| Compound | Symmetry | Functional | Wavelength (dip in reflectance) [nm] | Reflectance (dip in reflectance) [%] |
|---|---|---|---|---|
| cubic ScRuIrSi | F-43m | r2SCAN | 400 | 39 |
| tetragonal Fe4CoSi | P4/mmm | r2SCAN | 450 | 50 |
| tetragonal YNb2Ir2 | I4/mmm | r2SCAN | 690 | 45 |
| monoclinic CaLaY2As4 | P2/m | r²SCAN+rVV10 | 390 | 25 |
| tetragonal Ce2PbH2 | I4/mmm | r2SCAN | 660 | 46 |
| orthorhombic Sr2NiCuSn4 | Amm2 | r2SCAN | 620 | 44 |
| La2Ru2Ge2C | C2/m | r2SCAN | 460 | 42 |
| monoclinic LaY2HfN4 | P2/m | r2SCAN | 710 | 2 |
| PtSnGe | F-43m | r2SCAN | 620 | 52 |
| tetragonal Hf3Ru2Cu | P4/mmm | r2SCAN | 390 | 39 |
| cubic Ba3GaO | Pm-3m | r²SCAN+rVV10 | 420 | 29 |
| Ni5Sn7 | I4mm | r2SCAN | 440 | 49 |